Simulation summary

* amorphous SiO$_{2}$ film surface with an areal OH density of 4.1/nm², reaction MoF6 → MoF5* + F* at a full inhibitor layer of ethanol (bound by EtOH + OH* → C2H5O* + H2O; 3.4 per nm²), 1.45 nm² surface unit cell, gas-phase pressure of 10 Pa: transition-state theory on HSE06-D3(BJ)//r²SCAN+rVV10 (remark: not checked against measurements; one patch of a glass that a learned potential made; the slab has a lower form; with estimated vibrations) log10(k/s⁻¹) from the adsorbed state at 400 °C 4.6
* gas-phase dissociation HfBr(NMe2)2 → Hf(NMe2)2 + Br: r²SCAN-D4//ωB97X-D3(BJ) (remark: not checked against measurements) 0 K bond dissociation energy 4.95 eV
* asymmetric 48.2° grain boundary (5 -7 1)/(-1 -1 1) (Σ15) in fluorite AuAl2: r²SCAN excess volume divided by interface area, δV 0.02 angstrom, shortest Al–Al interatomic distance 2.56 angstrom, minimum Al-Au distance 2.52 angstrom, shortest Au–Au interatomic distance 3.09 angstrom
* Cl-passivated Si(100)-2×1 with each dimer atom bonded to one Cl, SiH4 adsorbed, surface cell area 1.18 nm²: transition-state theory on ωB97M-V//r²SCAN+rVV10 (remark: not checked against measurements) molecular desorption activation energy from the local Arrhenius slope at 250 °C 0.03 eV, log10 k$_{des}$ (k$_{des}$ in s⁻¹) for desorption of the intact molecule at 150 °C 12.6, log10 k$_{des}$ (k$_{des}$ in s⁻¹) for desorption of the intact molecule at 250 °C 12.7, log10 k$_{des}$ (k$_{des}$ in s⁻¹) for desorption of the intact molecule at 350 °C 12.7, log10 k$_{des}$ (k$_{des}$ in s⁻¹) for desorption of the intact molecule at 450 °C 12.7